{"compound": "Ba3SrTa4Ir4", "space_group": "I4mm", "method": "PET-MAD-S 1.6 (machine-learned potential)", "VRH shear modulus G [GPa]": 28.00, "E_Hill [GPa]": 69.02, "largest normal-mode wavenumber at the simulation cell's Brillouin-zone center [1/cm]": 219.2, "formation energy referenced to the P4/nmm phases of SrTaIr and BaTaIr [meV/atom]": 4.726, "νH": 0.232, "vL (polycrystal) [km s⁻¹]": 2.861}
{"compound": "Cs3RbTe2Cl8Br4", "space_group": "P-4m2", "method": "PET-MAD-S 1.6 (machine-learned potential)", "VRH shear modulus G [GPa]": 7.05, "E_Hill [GPa]": 17.74, "largest normal-mode wavenumber at the simulation cell's Brillouin-zone center [1/cm]": 275.1, "formation energy referenced to the I4/mmm phases of Cs2TeCl4Br2 and Rb2TeCl4Br2 [meV/atom]": 0.693, "νH": 0.259, "vL (polycrystal) [km s⁻¹]": 2.428}
{"compound": "Cu12AlGe3", "space_group": "Im-3m", "method": "PET-OMAD-S (machine-learned potential)", "VRH shear modulus G [GPa]": 38.20, "E_Hill [GPa]": 104.2, "largest normal-mode wavenumber at the simulation cell's Brillouin-zone center [1/cm]": 288.2, "formation energy referenced to the Pm-3m phases of Cu3Ge and Cu3Al [meV/atom]": -0.366, "νH": 0.363, "vL (polycrystal) [km s⁻¹]": 4.549}
{"compound": "BaEu2Cu6Al3", "space_group": "C2/m", "method": "PET-OMat-S (machine-learned potential)", "VRH shear modulus G [GPa]": 25.87, "E_Hill [GPa]": 66.97, "largest normal-mode wavenumber at the simulation cell's Brillouin-zone center [1/cm]": 314.2, "formation energy referenced to the R-3m phases of BaCu2Al and EuCu2Al [meV/atom]": 15.61, "νH": 0.294, "vL (polycrystal) [km s⁻¹]": 3.863}
{"compound": "Zn5Cd3S2Se4Te2", "space_group": "Cm", "method": "Stillinger-Weber (force field)", "VRH shear modulus G [GPa]": 32.43, "E_Hill [GPa]": 83.94, "largest normal-mode wavenumber at the simulation cell's Brillouin-zone center [1/cm]": 406.4, "formation energy referenced to the Amm2 phases of Cd4SSe2Te and Zn4SSe2Te [meV/atom]": 16.82, "νH": 0.294, "vL (polycrystal) [km s⁻¹]": 4.561}
{"compound": "K2PbSn2Se4", "space_group": "C2/m", "method": "GGA-PBEsol", "VRH shear modulus G [GPa]": 11.57, "E_Hill [GPa]": 29.81, "νH": 0.288, "vL (polycrystal) [km s⁻¹]": 2.753, "vt (polycrystal) [km s⁻¹]": 1.503}
{"compound": "Fe11Co", "space_group": "P-6m2", "method": "SevenNet-l3i5 (machine-learned potential)", "VRH shear modulus G [GPa]": 104.2, "E_Hill [GPa]": 260.7, "elastic stiffness c11 [GPa]": 346.9, "elastic stiffness c12 [GPa]": 181.6, "elastic stiffness c13 [GPa]": 44.14, "elastic stiffness c33 [GPa]": 351.9}
{"compound": "Al2VO5", "space_group": "Cmcm", "method": "MACE-MPA-0 (machine-learned potential)", "VRH shear modulus G [GPa]": 83.75, "E_Hill [GPa]": 218.5, "νH": 0.304, "vL (polycrystal) [km s⁻¹]": 8.986, "vt (polycrystal) [km s⁻¹]": 4.765, "ΘD (elastic) [K]": 726.3}
{"compound": "ScCuS2", "space_group": "P3m1", "method": "HSE06 hybrid DFT", "VRH shear modulus G [GPa]": 37.58, "E_Hill [GPa]": 98.00, "elastic stiffness c11 [GPa]": 149.1, "elastic stiffness c12 [GPa]": 55.22, "elastic stiffness c13 [GPa]": 50.73, "elastic stiffness c33 [GPa]": 139.1}
{"compound": "Hf3TaPt4Si4", "space_group": "Pm", "method": "PET-OMAD-S (machine-learned potential)", "VRH shear modulus G [GPa]": 91.24, "E_Hill [GPa]": 237.2, "largest normal-mode wavenumber at the simulation cell's Brillouin-zone center [1/cm]": 389.5, "formation energy referenced to the Pnma phases of HfPtSi and TaPtSi [meV/atom]": -1.199, "νH": 0.300, "vL (polycrystal) [km s⁻¹]": 4.718}
{"compound": "Fe2Co8Ni5Pd", "space_group": "Cm", "method": "PET-OMat-S (machine-learned potential)", "VRH shear modulus G [GPa]": 88.32, "E_Hill [GPa]": 224.2, "largest normal-mode wavenumber at the simulation cell's Brillouin-zone center [1/cm]": 301.7, "formation energy referenced to the Pm phases of FeCo4Pd3 and FeCo4Ni3 [meV/atom]": 4.618, "νH": 0.269, "vL (polycrystal) [km s⁻¹]": 5.553}
{"compound": "Ag2CuAl2", "space_group": "Imm2", "method": "EAM (force field)", "remark": "doubtful: it relaxed to a cell whose proportions differ from the given one's by over 8%", "VRH shear modulus G [GPa]": 36.59, "E_Hill [GPa]": 99.44, "νH": 0.359, "vL (polycrystal) [km s⁻¹]": 4.888, "vt (polycrystal) [km s⁻¹]": 2.293, "ΘD (elastic) [K]": 305.6}